DFT results

hybrid DFT (HSE06) predicts that a Si dangling bond with three Si back-bonds in the near-interface region of Si(001) covered by HfO2 (0.6 Å into the Si from interface 1, the upper (001) face of Si against HfO2, total charge 0, reaction: Si• + HCl → Si-Cl + H) (remark: one path at one site in one model; the bonds that change differ from those named; the released atom ends up bonded, not free; not checked against measurements) has an initial-state energy relative to the isolated neutral dangling bond and gas-phase HCl of 1.37 eV, an apparent reaction barrier measured from the isolated neutral dangling bond and gaseous HCl of 1.48 eV and an EFS − E(DB⁰) − E(HCl, gas) of -0.04 eV.
hybrid DFT (HSE06) predicts that a Si dangling bond (backed by three C) near the interface of SiO2 on the polar faces of 4H-SiC (model 3) (0.6 Å into the 4H-SiC from interface 1, the Si face, (0001), of 4H-SiC against SiO2, total charge 0, reaction: Si• + HCl → Si-Cl + H) (remark: one path at one site in one model; the released atom ends up bonded, not free; not checked against measurements) has an initial-state energy relative to the isolated neutral dangling bond and gas-phase HCl of 0.38 eV, an apparent reaction barrier measured from the isolated neutral dangling bond and gaseous HCl of 0.95 eV and an EFS − E(DB⁰) − E(HCl, gas) of -1.99 eV.
hybrid DFT (HSE06) predicts that a Si₂Ge≡Ge• centre near the SiO2/relaxed Si0.5Ge0.5(001) interface (0.9 Å into the Si0.5Ge0.5 from interface 1, total charge 0, reaction: Ge• + HCl → Ge-Cl + H) (remark: one path at one site in one model; the released atom ends up bonded, not free; an end point may not be fully relaxed; the path dips below its start; not checked against measurements) has an initial-state energy relative to the isolated neutral dangling bond and gas-phase HCl of 1.02 eV.
r2SCAN+rVV10 gives a Si dangling bond (backed by three C) near the interface of Al2O3 on 4H-SiC(0001) (0.8 Å into the 4H-SiC from interface 1, the Si face, (0001), of 4H-SiC against Al2O3, total charge 0, reaction: Si• + HCl → Si-Cl + H) (remark: one path at one site in one model; the start was held apart, and is no minimum; not checked against measurements) an initial-state energy relative to the isolated neutral dangling bond and gas-phase HCl of 0.60 eV.